Computed values

When the point defect $\mathrm{Ga_{B}}$ in LaRu$_{2}$In$_{2}$B (#123) (1/4 substitution) is calculated with LDA, the average DOS within approximately ±0.4 eV of the Fermi level is 0.455 states/eV per atom.

We ran r2SCANh on the neutral point defect $\mathrm{V_{Lu}}$ in alpha-KLuW$_{2}$O$_{8}$ (supercell of 48 atoms) and found that its calculated largest spacing between adjacent energy levels near the Fermi level is 2.238 eV, its calculated HOMO-LUMO energy gap ΔE$_{HL}$ is 0.319 eV, its total spin moment per cell is 1 μB and its maximum site-projected spin moment is 0.701 μB.

When the neutral point defect $\mathrm{Zr_{Li}}$ (site 1 of 2) in Li$_{2}$MnZrSe$_{4}$ (#10) (supercell size: 32 atoms, reference: pure elements) is calculated with HSE06 (remark: not the ground state; doubtful: it includes the strain energy of another functional's geometry), the E$_{form}$ is 0.50 eV.

We ran HSE06 on the neutral point defect $\mathrm{C_{i}}$ in NbIr$_{2}$Rh (#123) (supercell of 32 atoms) and found that its average DOS within approximately ±0.4 eV of the Fermi level is 0.342 states/eV per atom.

We ran HSE06 on Pb substituting for In in Ni3AuInBi (P3m1) (1 in 6) (remark: doubtful: it includes the strain energy of another functional's geometry) and found that its substitution energy is 0.90 eV.

We ran rVV10 on a neutral Ge vacancy (site 2 of 3) in Ge3BiGaTe6 (Cm) (33-atom cell, from the pure elements) and found that its E$_{form}$ is 1.11 eV.

We ran MACE-MPA-0 (machine-learned potential) on Ti$_{3}$Zr$_{2}$C$_{2}$N$_{3}$ (#12) and found that its formation energy per atom is -1.40 eV/atom.

We ran optPBE-vdW on AgAlTeSe (#24) and found that its shear sound speed (polycrystalline) is 1.733 km/s and its elastic-constant Debye temperature T$_{D}$ is 189.9 K.